DFT results

Crystal  Space group  Case  Functional  Remark  Result
CaCuAsF  P4/nmm  -  TM  doubtful  electronic DOS in a window of about ±0.2 eV centered on the Fermi energy 0.360 states/eV per atom
TaV2  Cmmm  -  DFT (PBEsol)  -  electronic DOS in a window of about ±0.2 eV centered on the Fermi energy 1.608 states/eV per atom
cubic aluminium (Al)  Im-3m  5 GPa  HSEsol  -  electronic DOS in a window of about ±0.2 eV centered on the Fermi energy 0.343 states/eV per atom; mean magnitude of the group velocity on the Fermi surface 18.34 10⁵ m/s
tetragonal Co<sub>3</sub>PtFe<sub>2</sub>Re<sub>4</sub>  P4mm  -  r2SCAN+SOC  -  electronic DOS in a window of about ±0.2 eV centered on the Fermi energy 0.711 states/eV per atom; max. atomic spin moment m<sub>s</sub> 2.454 μB; maximum absolute local orbital moment 0.114 μB
Mn2W5  C2/m  -  DFT (PBEsol)  -  electronic DOS in a window of about ±0.2 eV centered on the Fermi energy 0.948 states/eV per atom; electron spin polarization in an energy window around E<sub>F</sub> 36.90 %; max. atomic spin moment m<sub>s</sub> 1.039 μB
rhombohedral TiNbCSi  R3m  -  DFT-LDA  -  electronic DOS in a window of about ±0.2 eV centered on the Fermi energy 0.620 states/eV per atom; mean magnitude of the group velocity on the Fermi surface 4.046 10⁵ m/s
KNdO2  R-3m  -  MS-PBEl  -  electronic DOS in a window of about ±0.2 eV centered on the Fermi energy 0.799 states/eV per atom; mean magnitude of the group velocity on the Fermi surface 1.071 10⁵ m/s; electron spin polarization in an energy window around E<sub>F</sub> 100 %; max. atomic spin moment m<sub>s</sub> 2.738 μB
tetragonal Mn<sub>8</sub>Ir  I4/mmm  -  optB88-vdW  not the ground state; doubtful  electronic DOS in a window of about ±0.2 eV centered on the Fermi energy 1.457 states/eV per atom